Relaxed structures from a DFT study of an O vacancy near the interface of amorphous La2O3 on amorphous HfO2

They can include metastable forms and reference structures, such as a clean host or a free molecule. Learned potentials proposed many of the starting structures, and made any amorphous part.

A periodic cell (Hf40La36O133), relaxed in r2SCAN:
209
Lattice="11 0 0 0 11 0 0 0 24.8596" pbc="T T T"
La 1.994 9.2 0.059
O 4.468 6.175 0.297
Hf 9.636 7.087 0.262
O 8.251 2.265 0.363
La 1.133 4.746 0.518
O 0.544 7.439 0.769
O 0.854 10.922 0.885
La 4.493 1.984 0.978
La 7.684 10.517 1.026
La 7.502 4.394 1.436
O 9.562 5.433 1.434
O 8.923 8.411 1.544
O 0.312 2.949 1.618
O 5.975 8.555 1.575
O 2.869 8.58 2.06
O 5.931 0.592 2.321
O 4.056 3.653 2.461
La 4.01 5.962 2.816
O 9.26 0.242 2.904
O 1.544 5.649 2.927
La 0.632 0.669 3.013
O 6.355 5.778 3.098
La 0.72 7.836 3.173
La 4.602 9.708 3.265
La 7.74 7.607 3.463
O 8.07 3.554 3.563
La 10.436 4.357 3.635
O 3.071 0.469 3.865
La 7.541 1.308 4.013
O 9.864 6.819 4.187
O 0.681 9.867 4.476
La 3.515 2.699 4.568
O 6.734 9.378 4.574
O 3.917 8.113 4.958
O 4.159 4.967 5.073
O 5.757 2.296 5.335
La 6.495 4.563 5.339
O 10.101 4.25 5.931
O 7.349 6.666 5.874
La 9.749 10.092 5.864
La 2.526 10.515 6.112
O 8.423 0.909 6.19
La 2.689 6.464 6.485
O 0.645 7.62 6.497
La 9.655 6.428 6.633
La 5.72 8.281 6.555
O 2.777 1.925 6.768
La 0.458 2.661 7.009
O 5.006 10.482 7.084
O 0.451 10.853 7.241
La 6.508 1.244 7.455
O 1.695 4.581 7.735
O 9.097 8.782 7.689
O 3.042 8.642 7.801
O 6.454 3.549 7.936
O 4.398 5.824 7.946
La 3.882 3.487 8.313
La 0.641 8.8 8.556
O 9.663 5.924 8.961
O 5.895 8.173 9.103
La 4.297 9.987 9.332
O 0.493 2.393 9.421
O 7.443 0.228 9.533
O 4.521 1.377 9.54
La 7.699 4.802 9.561
La 8.022 8.93 9.759
La 0.616 4.965 9.982
La 4.039 6.633 10.032
O 1.751 7.099 10.033
O 2.052 10.33 10.004
La 9.726 0.955 10.214
O 2.912 4.035 10.414
O 10.236 9.554 10.433
O 8.959 3.259 10.571
La 2.137 1.441 10.773
O 5.878 4.127 11.139
La 6.196 1.801 11.308
O 3.93 8.6 11.58
O 7.828 5.998 11.702
La 1.325 8.851 11.793
O 8.389 1.139 12.178
O 0.107 1.333 12.24
O 10.829 7.054 12.347
O 7.652 9.532 12.343
O 3.909 1.65 12.365
O 4.433 5.914 12.374
O 0.963 4.621 12.451
La 3.191 3.914 12.809
Hf 6.388 5.177 12.833
La 9.63 3.212 12.892
La 8.716 7.667 13.085
O 2.074 10.749 13.207
O 7.215 3.321 13.341
Hf 4.251 7.723 13.348
O 6.056 0.775 13.62
O 2.243 7.495 13.604
O 6.254 7.22 13.679
Hf 8.054 10.946 13.67
Hf 0.764 6.153 13.838
Hf 3.907 0.387 14.005
O 9.912 9.873 14.134
Hf 0.45 0.579 14.165
O 4.444 9.456 14.431
O 5.25 4.402 14.489
O 9.611 1.514 14.572
O 1.362 2.289 14.642
O 10.604 4.551 14.73
O 7.917 5.836 14.797
O 2.408 5.037 14.896
Hf 6.309 2.477 14.959
O 10.329 7.237 15.016
O 4.207 2.027 15.06
O 7.665 9.003 15.417
O 4.481 7.077 15.49
O 7.508 0.807 15.688
Hf 6.594 7.142 15.745
O 2.724 10.883 15.891
Hf 1.146 3.718 15.993
O 8.086 3.366 16.066
Hf 4.151 4.904 16.131
Hf 9.382 5.412 16.142
Hf 9.729 8.913 16.064
O 0.006 0.038 16.213
Hf 3.976 9.109 16.415
O 5.134 0.041 16.47
Hf 9.308 1.448 16.692
O 5.471 3.04 16.87
O 2.936 3.444 16.882
O 0.4 5.679 16.88
O 8.664 7.19 17.011
Hf 6.846 10.285 17.045
Hf 3.782 1.543 17.17
O 10.688 2.927 17.169
O 5.957 5.594 17.209
O 2.248 8.383 17.175
O 5.788 8.471 17.222
O 8.848 10.438 17.424
O 3.357 6.054 17.629
Hf 1.464 10.351 17.551
O 10.867 8.921 17.732
Hf 7.118 3.679 17.879
O 1.863 1.39 18.035
O 8.773 4.893 18.061
O 7.898 1.827 18.204
Hf 1.436 6.63 18.279
O 3.507 10.326 18.256
O 1.436 4.511 18.982
Hf 4.846 6.269 18.965
O 6.27 10.35 18.986
O 10.118 1.056 19.086
O 4.628 1.708 19.126
Hf 0.585 2.639 19.167
Hf 8.902 6.529 19.197
O 8.482 8.512 19.201
Hf 9.864 10.015 19.326
O 10.873 6.966 19.632
O 0.94 10.322 19.558
O 6.856 6.514 19.672
O 4.461 4.566 19.823
O 7.045 3.438 19.877
Hf 4.483 10.809 19.942
O 2.73 6.661 20.064
O 4.792 7.977 20.051
Hf 6.702 8.645 20.146
Hf 8.448 1.865 20.347
O 9.951 3.295 20.315
O 1.714 2.615 20.845
Hf 5.256 2.853 20.793
Hf 2.439 4.694 20.803
O 8.497 10.765 20.785
O 3.164 9.672 21.142
O 10.354 9.131 21.236
O 9.078 5.89 21.253
O 5.754 9.968 21.4
O 0.651 5.208 21.468
Hf 1.232 9.964 21.475
O 4.142 1.077 21.641
O 6.716 1.683 21.626
Hf 3.628 7.678 21.82
O 7.586 7.98 21.794
Hf 10.837 7.031 21.922
O 3.712 3.512 22.025
Hf 10.146 4.039 22.283
O 6.093 4.265 22.275
O 9.105 2.183 22.42
Hf 7.348 5.959 22.432
O 1.554 8.139 22.416
O 3.001 5.876 22.547
Hf 8.572 9.603 22.562
O 1.101 0.442 22.706
O 5.383 6.726 22.66
Hf 2.45 2.052 22.838
Hf 5.031 10.738 23.114
O 8.389 4.419 23.349
O 9.703 8.097 23.343
O 0.641 3.119 23.391
Hf 7.285 2.592 23.458
Hf 4.476 4.809 23.592
O 10.628 5.765 23.609
O 4.136 8.852 23.643
O 6.735 9.452 23.83
O 9.122 10.711 24.045
O 3.402 0.616 24.106
O 6.105 0.997 24.195
O 3.069 3.449 24.405
O 7.436 6.637 24.404
Hf 5.718 7.777 24.63
La 10.465 1.476 24.657
O 5.848 3.641 24.714

A periodic cell (Hf40La36O133), relaxed in r2SCAN:
209
Lattice="11 0 0 0 11 0 0 0 24.8596" pbc="T T T"
La 1.97 9.147 0.079
La 1.18 4.697 0.337
O 4.435 6.167 0.293
Hf 9.666 7.098 0.319
O 8.273 2.193 0.366
O 0.698 10.818 0.833
O 0.58 7.356 0.858
La 7.625 10.538 0.934
La 4.378 1.937 1.081
O 0.349 2.982 1.517
La 7.547 4.38 1.461
O 8.851 8.47 1.454
O 9.552 5.528 1.603
O 5.898 8.58 1.578
O 2.873 8.559 2.063
O 6.02 0.602 2.274
O 3.821 3.789 2.378
La 4.034 6.019 2.844
La 0.742 0.722 2.933
O 3.232 0.823 3.112
O 6.372 5.748 3.067
La 4.552 9.784 3.229
O 9.45 0.098 3.314
La 0.779 7.95 3.324
La 7.689 7.733 3.446
O 8.153 3.514 3.554
La 10.564 4.286 3.655
O 1.547 5.829 3.689
La 7.596 1.258 4.001
La 3.536 2.753 4.507
O 9.732 7.888 4.489
O 6.575 9.412 4.534
O 1.092 10.023 4.488
O 4.269 4.934 5.043
O 3.869 8.141 4.963
O 5.771 2.254 5.272
La 6.588 4.531 5.3
La 9.886 10.095 5.7
O 7.328 6.665 5.843
O 10.124 4.359 5.863
O 8.455 0.897 6.186
La 2.632 10.499 6.243
La 2.609 6.384 6.325
O 0.691 7.655 6.506
La 9.623 6.562 6.618
La 5.651 8.233 6.552
O 2.797 1.961 6.716
La 0.494 2.646 6.99
O 5.051 10.475 7.119
O 0.577 10.874 7.236
La 6.558 1.228 7.42
O 1.682 4.558 7.696
O 9.147 8.828 7.668
O 3.069 8.711 7.84
O 6.468 3.557 7.908
O 4.344 5.859 7.877
La 3.914 3.514 8.269
La 0.658 8.832 8.549
O 9.625 6.001 8.936
O 5.912 8.139 9.102
O 0.474 2.399 9.368
La 4.359 9.993 9.389
O 7.414 0.23 9.534
O 4.488 1.399 9.536
La 7.695 4.821 9.547
La 8.059 8.921 9.691
La 0.594 4.98 9.944
La 4.001 6.64 9.975
O 1.721 7.105 10.023
O 2.087 10.344 10.022
La 9.707 0.965 10.2
O 2.9 4.071 10.37
O 10.243 9.588 10.426
O 8.992 3.293 10.541
La 2.135 1.461 10.727
O 5.874 4.126 11.114
La 6.169 1.805 11.294
O 3.928 8.602 11.568
O 7.855 5.95 11.726
La 1.318 8.863 11.783
O 8.372 1.157 12.158
O 0.096 1.349 12.217
O 4.426 5.914 12.344
O 10.812 7.074 12.34
O 7.638 9.536 12.331
O 3.882 1.656 12.358
O 0.942 4.633 12.42
La 3.17 3.932 12.773
Hf 6.372 5.168 12.819
La 9.608 3.234 12.869
La 8.695 7.671 13.076
O 2.053 10.738 13.216
O 7.194 3.315 13.33
Hf 4.245 7.718 13.329
O 6.037 0.773 13.605
O 2.238 7.487 13.584
Hf 8.039 10.954 13.645
O 6.245 7.207 13.667
Hf 0.748 6.16 13.818
Hf 3.885 0.384 13.994
Hf 0.423 0.586 14.136
O 9.889 9.88 14.118
O 4.431 9.453 14.42
O 5.232 4.392 14.476
O 9.596 1.526 14.556
O 1.357 2.281 14.625
O 10.595 4.555 14.716
O 7.907 5.832 14.805
O 2.397 5.031 14.878
Hf 6.295 2.468 14.951
O 10.321 7.239 15.009
O 4.2 2.01 15.063
O 7.657 8.983 15.42
O 4.47 7.069 15.477
O 7.498 0.79 15.675
Hf 6.578 7.129 15.739
O 2.728 10.877 15.899
Hf 1.137 3.711 15.968
O 8.074 3.35 16.058
Hf 4.135 4.897 16.118
Hf 9.381 5.416 16.138
Hf 9.725 8.917 16.052
O 10.997 0.026 16.194
Hf 3.968 9.101 16.407
O 5.131 0.029 16.482
Hf 9.297 1.442 16.673
O 5.461 3.029 16.867
O 2.92 3.435 16.871
O 0.396 5.672 16.877
O 8.674 7.185 17.021
Hf 6.842 10.267 17.04
Hf 3.777 1.533 17.166
O 10.687 2.914 17.156
O 5.945 5.582 17.194
O 2.24 8.374 17.166
O 5.776 8.455 17.219
O 8.842 10.435 17.421
Hf 1.458 10.341 17.542
O 3.347 6.046 17.625
O 10.859 8.918 17.724
Hf 7.113 3.668 17.868
O 1.859 1.375 18.035
O 8.767 4.882 18.051
O 7.9 1.819 18.198
Hf 1.428 6.616 18.281
O 3.499 10.306 18.263
O 1.429 4.511 18.985
Hf 4.84 6.261 18.956
O 6.263 10.329 18.985
O 10.123 1.044 19.095
O 4.626 1.692 19.131
Hf 0.584 2.632 19.154
Hf 8.891 6.519 19.186
O 8.478 8.504 19.207
Hf 9.862 10.005 19.317
O 6.851 6.511 19.636
O 10.86 6.957 19.637
O 0.941 10.292 19.555
O 4.464 4.56 19.82
O 7.045 3.428 19.87
Hf 4.481 10.793 19.94
O 2.722 6.649 20.074
O 4.787 7.956 20.068
Hf 6.693 8.629 20.146
Hf 8.445 1.853 20.344
O 9.948 3.291 20.298
O 1.728 2.61 20.825
Hf 5.265 2.844 20.787
Hf 2.437 4.683 20.807
O 8.492 10.749 20.777
O 10.347 9.111 21.237
O 3.167 9.657 21.162
O 9.068 5.862 21.269
O 5.754 9.958 21.405
O 0.648 5.208 21.478
Hf 1.232 9.944 21.469
O 4.135 1.064 21.647
O 6.716 1.676 21.631
Hf 3.621 7.647 21.835
O 7.577 7.946 21.796
Hf 10.826 7.023 21.922
O 3.728 3.507 22.014
Hf 10.116 4.038 22.257
O 6.111 4.241 22.293
O 9.1 2.187 22.404
O 1.546 8.118 22.422
Hf 7.353 5.939 22.478
Hf 8.575 9.569 22.535
O 2.991 5.848 22.576
O 1.083 0.452 22.662
O 5.382 6.693 22.674
Hf 2.481 2.021 22.805
Hf 5.003 10.71 23.12
O 0.652 3.135 23.35
O 8.396 4.392 23.394
O 9.721 8.091 23.369
Hf 7.263 2.564 23.486
Hf 4.502 4.773 23.61
O 10.617 5.748 23.631
O 4.119 8.819 23.646
O 6.71 9.43 23.833
O 9.068 10.744 23.97
O 3.361 0.578 24.108
O 6.063 0.98 24.199
O 3.074 3.397 24.37
O 7.425 6.616 24.433
La 10.475 1.447 24.56
Hf 5.699 7.75 24.645
O 5.856 3.627 24.75

A periodic cell (Hf40La36O133, charge +1, net moment 1 μB), relaxed in r2SCAN:
209
Lattice="11 0 0 0 11 0 0 0 24.8596" pbc="T T T"
La 1.966 9.19 0.053
O 4.471 6.152 0.311
Hf 9.63 7.094 0.272
O 8.25 2.216 0.386
La 1.139 4.749 0.495
O 0.541 7.423 0.796
La 4.483 1.975 0.981
La 7.621 10.498 0.963
O 0.756 10.86 0.95
La 7.471 4.393 1.437
O 9.529 5.445 1.46
O 8.899 8.452 1.514
O 5.966 8.551 1.573
O 0.332 2.932 1.651
O 2.881 8.579 2.037
O 5.939 0.575 2.299
O 4.147 3.659 2.479
La 4.042 5.965 2.821
O 1.574 5.626 2.941
La 0.688 0.705 3.015
O 6.384 5.794 3.102
La 0.791 7.843 3.203
La 4.604 9.711 3.245
O 9.405 0.165 3.33
La 7.762 7.624 3.451
O 8.092 3.547 3.558
La 10.425 4.407 3.605
O 3.092 0.536 3.794
La 7.538 1.299 3.999
O 9.895 6.825 4.169
O 0.814 9.873 4.476
La 3.596 2.715 4.579
O 6.726 9.383 4.558
O 3.912 8.142 4.955
O 4.194 4.983 5.092
O 5.774 2.291 5.32
La 6.535 4.575 5.359
La 9.768 10.114 5.767
O 10.177 4.246 5.883
O 7.38 6.679 5.866
La 2.583 10.488 6.093
O 8.463 0.939 6.184
La 2.716 6.483 6.51
O 0.67 7.622 6.486
La 5.748 8.304 6.545
La 9.687 6.434 6.635
O 2.747 1.945 6.706
La 0.483 2.647 7.054
O 5.046 10.505 7.073
O 0.482 10.914 7.15
La 6.555 1.256 7.464
O 9.118 8.784 7.649
O 1.714 4.584 7.731
O 3.06 8.693 7.773
O 6.467 3.582 7.87
O 4.414 5.832 7.972
La 3.902 3.503 8.322
La 0.652 8.871 8.519
O 9.658 5.881 8.944
O 5.9 8.188 9.095
La 4.323 10.026 9.335
O 0.433 2.432 9.399
O 7.44 0.201 9.527
O 4.557 1.409 9.504
La 7.669 4.807 9.553
La 8.044 8.916 9.728
La 0.648 5.022 9.986
La 4.072 6.663 10.049
O 1.77 7.135 9.988
O 2.065 10.37 9.982
La 9.694 0.95 10.225
O 2.896 4.011 10.406
O 10.254 9.557 10.397
O 8.785 3.17 10.561
La 2.107 1.468 10.784
O 5.843 4.152 11.128
La 6.221 1.825 11.313
O 3.933 8.616 11.582
O 7.849 5.957 11.719
La 1.333 8.857 11.776
O 8.389 1.113 12.199
O 0.096 1.356 12.23
O 3.897 1.645 12.345
O 10.837 7.058 12.324
O 7.652 9.509 12.334
O 0.965 4.626 12.44
O 4.417 5.924 12.379
La 3.191 3.912 12.816
Hf 6.373 5.179 12.836
La 9.597 3.211 12.889
La 8.715 7.65 13.081
O 2.055 10.754 13.197
O 7.191 3.312 13.33
Hf 4.245 7.732 13.357
O 6.042 0.769 13.615
O 2.237 7.505 13.596
O 6.249 7.215 13.676
Hf 8.033 10.915 13.676
Hf 0.762 6.157 13.829
Hf 3.893 0.388 13.992
O 9.901 9.876 14.134
Hf 0.434 0.584 14.163
O 4.439 9.464 14.435
O 5.241 4.4 14.491
O 9.611 1.532 14.575
O 1.367 2.286 14.633
O 10.596 4.551 14.719
O 7.908 5.832 14.802
O 2.4 5.042 14.892
Hf 6.298 2.465 14.96
O 10.325 7.235 15.007
O 4.2 2.022 15.052
O 7.66 9.001 15.413
O 4.476 7.08 15.491
O 7.505 0.798 15.685
Hf 6.589 7.141 15.746
O 2.723 10.884 15.896
Hf 1.138 3.715 15.981
O 8.076 3.359 16.064
Hf 4.141 4.907 16.132
Hf 9.379 5.409 16.141
Hf 9.725 8.909 16.062
O 0.002 0.038 16.209
Hf 3.972 9.113 16.42
O 5.133 0.046 16.487
Hf 9.303 1.447 16.688
O 5.461 3.034 16.869
O 2.925 3.444 16.876
O 0.394 5.677 16.882
O 8.664 7.189 17.012
Hf 6.842 10.284 17.053
Hf 3.774 1.543 17.169
O 10.684 2.926 17.168
O 5.948 5.591 17.213
O 2.244 8.382 17.176
O 5.786 8.47 17.224
O 8.845 10.434 17.424
O 3.349 6.053 17.637
Hf 1.459 10.349 17.55
O 10.863 8.917 17.732
Hf 7.11 3.675 17.874
O 1.857 1.387 18.042
O 8.764 4.89 18.059
O 7.892 1.822 18.205
Hf 1.427 6.63 18.279
O 3.499 10.32 18.264
O 1.429 4.508 18.991
Hf 4.842 6.263 18.968
O 6.264 10.345 18.996
O 10.113 1.054 19.087
O 4.617 1.705 19.135
Hf 0.579 2.635 19.166
Hf 8.894 6.524 19.196
O 8.475 8.508 19.208
Hf 9.859 10.011 19.32
O 10.863 6.96 19.641
O 0.934 10.316 19.561
O 6.852 6.51 19.681
O 4.452 4.565 19.833
O 7.035 3.432 19.874
Hf 4.477 10.807 19.943
O 2.716 6.659 20.077
O 4.784 7.972 20.057
Hf 6.693 8.64 20.151
Hf 8.441 1.862 20.339
O 9.94 3.291 20.32
Hf 5.252 2.85 20.795
Hf 2.43 4.689 20.807
O 8.492 10.762 20.784
O 1.7 2.608 20.857
O 10.346 9.125 21.239
O 3.16 9.673 21.161
O 9.072 5.881 21.264
O 5.747 9.963 21.41
O 0.645 5.203 21.484
Hf 1.225 9.962 21.476
O 6.715 1.684 21.633
O 4.132 1.073 21.655
Hf 3.614 7.668 21.82
O 7.578 7.976 21.805
Hf 10.83 7.024 21.922
O 3.704 3.507 22.032
Hf 10.132 4.034 22.284
O 6.089 4.26 22.278
O 9.108 2.173 22.433
Hf 7.343 5.949 22.438
O 1.544 8.137 22.421
Hf 8.578 9.594 22.545
O 2.99 5.869 22.565
O 1.085 0.43 22.727
O 5.374 6.717 22.669
Hf 2.442 2.048 22.839
Hf 5 10.722 23.115
O 0.633 3.118 23.405
O 8.379 4.402 23.364
O 9.71 8.099 23.353
Hf 7.282 2.572 23.463
Hf 4.474 4.8 23.588
O 10.617 5.759 23.628
O 4.118 8.838 23.654
O 6.719 9.443 23.843
O 9.1 10.712 24.034
O 3.372 0.603 24.123
O 6.085 0.977 24.198
O 3.06 3.444 24.416
O 7.429 6.629 24.41
La 10.458 1.462 24.631
Hf 5.701 7.757 24.63
O 5.844 3.618 24.709

A periodic cell (Hf40La36O133, charge +1, net moment 1 μB), relaxed in r2SCAN:
209
Lattice="11 0 0 0 11 0 0 0 24.8596" pbc="T T T"
La 1.965 9.163 0.072
La 1.223 4.735 0.279
O 4.434 6.155 0.304
Hf 9.655 7.125 0.332
O 8.268 2.192 0.37
O 0.577 7.357 0.863
La 7.594 10.553 0.9
O 0.699 10.835 0.887
La 4.384 1.933 1.068
O 8.862 8.533 1.44
La 7.496 4.389 1.459
O 0.365 3.037 1.568
O 5.905 8.577 1.579
O 9.455 5.628 1.709
O 2.888 8.583 2.047
O 6.016 0.611 2.283
O 3.916 3.771 2.403
La 4.045 6.011 2.848
La 0.778 0.763 2.924
O 3.233 0.832 3.138
O 6.377 5.755 3.083
La 4.575 9.786 3.225
La 0.832 7.951 3.329
O 9.536 0.19 3.405
La 7.718 7.718 3.412
O 8.154 3.518 3.544
La 10.534 4.338 3.566
O 1.567 5.798 3.62
La 7.605 1.258 4
O 9.769 7.809 4.446
La 3.615 2.743 4.522
O 6.632 9.422 4.521
O 1.101 10.039 4.468
O 3.881 8.176 4.969
O 4.286 4.944 5.065
O 5.787 2.259 5.268
La 6.608 4.543 5.321
La 9.885 10.068 5.69
O 10.172 4.335 5.793
O 7.366 6.661 5.838
O 8.492 0.911 6.188
La 2.648 10.441 6.228
La 2.651 6.398 6.369
O 0.718 7.672 6.48
La 5.707 8.257 6.539
O 2.74 1.943 6.627
La 9.664 6.541 6.61
La 0.486 2.632 7
O 5.06 10.481 7.101
O 0.571 10.866 7.192
La 6.59 1.223 7.432
O 1.683 4.545 7.675
O 9.148 8.801 7.653
O 3.09 8.68 7.837
O 6.484 3.545 7.897
O 4.354 5.815 7.911
La 3.905 3.497 8.278
La 0.66 8.836 8.547
O 9.64 5.974 8.912
O 5.925 8.144 9.08
O 0.475 2.387 9.322
La 4.369 9.987 9.385
O 7.42 0.221 9.528
O 4.484 1.395 9.517
La 7.699 4.817 9.551
La 8.066 8.91 9.697
La 0.592 4.973 9.957
La 4.008 6.636 9.991
O 1.721 7.096 10.009
O 2.094 10.336 10.003
La 9.697 0.968 10.209
O 2.892 4.043 10.365
O 10.251 9.593 10.405
O 9.027 3.312 10.544
La 2.127 1.447 10.736
O 5.873 4.121 11.108
La 6.157 1.802 11.304
O 3.93 8.597 11.565
O 7.836 5.966 11.713
La 1.319 8.856 11.782
O 8.363 1.164 12.155
O 0.093 1.35 12.211
O 3.878 1.646 12.35
O 4.417 5.907 12.346
O 10.809 7.073 12.337
O 7.647 9.537 12.322
O 0.943 4.633 12.422
La 3.163 3.921 12.788
Hf 6.366 5.168 12.818
La 9.605 3.235 12.881
La 8.689 7.669 13.083
O 2.049 10.739 13.204
O 7.186 3.315 13.328
Hf 4.242 7.715 13.334
O 6.032 0.77 13.604
O 2.233 7.489 13.582
Hf 8.038 10.954 13.644
O 6.239 7.204 13.669
Hf 0.745 6.162 13.821
Hf 3.881 0.378 13.996
Hf 0.422 0.582 14.139
O 9.886 9.878 14.117
O 4.425 9.449 14.422
O 5.225 4.393 14.479
O 9.592 1.518 14.552
O 1.348 2.282 14.622
O 10.593 4.557 14.719
O 7.904 5.832 14.806
O 2.39 5.033 14.88
Hf 6.288 2.467 14.951
O 10.319 7.239 15.012
O 4.191 2.011 15.056
O 7.654 8.981 15.42
O 4.463 7.066 15.48
O 7.494 0.787 15.673
Hf 6.574 7.127 15.741
O 2.718 10.876 15.895
Hf 1.13 3.71 15.971
O 8.069 3.344 16.056
Hf 4.128 4.9 16.121
Hf 9.379 5.42 16.141
Hf 9.722 8.919 16.054
O 10.991 0.022 16.194
Hf 3.961 9.097 16.409
O 5.123 0.029 16.479
Hf 9.29 1.441 16.672
O 5.454 3.026 16.865
O 2.914 3.436 16.873
O 0.392 5.67 16.885
O 8.671 7.186 17.027
Hf 6.835 10.267 17.038
Hf 3.77 1.534 17.163
O 10.683 2.91 17.159
O 5.94 5.581 17.2
O 2.232 8.372 17.169
O 5.771 8.454 17.219
O 8.836 10.434 17.423
Hf 1.453 10.34 17.543
O 3.341 6.046 17.636
O 10.854 8.916 17.729
Hf 7.108 3.667 17.864
O 1.854 1.374 18.039
O 8.761 4.881 18.051
O 7.895 1.817 18.199
Hf 1.422 6.618 18.285
O 3.493 10.303 18.262
O 1.421 4.509 18.998
Hf 4.84 6.257 18.96
O 6.254 10.327 18.985
O 10.116 1.045 19.098
O 4.617 1.69 19.132
Hf 0.577 2.627 19.156
Hf 8.886 6.519 19.185
O 8.472 8.504 19.213
Hf 9.855 10.004 19.315
O 6.849 6.508 19.647
O 10.854 6.954 19.649
O 0.934 10.295 19.56
O 4.452 4.561 19.829
O 7.034 3.426 19.866
Hf 4.471 10.791 19.936
O 2.707 6.648 20.092
O 4.779 7.95 20.072
Hf 6.685 8.628 20.147
Hf 8.437 1.853 20.336
O 9.938 3.291 20.304
O 1.714 2.605 20.838
Hf 5.256 2.842 20.781
Hf 2.425 4.679 20.812
O 8.486 10.751 20.777
O 10.34 9.11 21.241
O 3.16 9.656 21.171
O 9.064 5.86 21.28
O 5.746 9.958 21.404
O 0.642 5.207 21.502
Hf 1.224 9.946 21.472
O 6.709 1.678 21.632
O 4.122 1.063 21.65
Hf 3.605 7.643 21.835
O 7.568 7.95 21.802
Hf 10.817 7.024 21.925
O 3.723 3.507 22.019
Hf 10.102 4.038 22.259
O 6.113 4.242 22.29
O 9.095 2.187 22.414
O 1.535 8.121 22.43
Hf 7.35 5.944 22.481
Hf 8.574 9.572 22.527
O 2.973 5.846 22.603
O 1.072 0.444 22.685
O 5.371 6.686 22.68
Hf 2.474 2.014 22.805
Hf 4.99 10.705 23.114
O 0.64 3.136 23.366
O 8.387 4.394 23.406
O 9.713 8.092 23.373
Hf 7.257 2.567 23.477
Hf 4.506 4.776 23.596
O 10.605 5.746 23.661
O 4.108 8.816 23.652
O 6.697 9.433 23.833
O 9.078 10.745 23.966
O 3.35 0.569 24.113
O 6.054 0.978 24.196
O 3.069 3.395 24.375
O 7.418 6.622 24.442
La 10.458 1.456 24.565
Hf 5.686 7.749 24.646
O 5.845 3.619 24.741
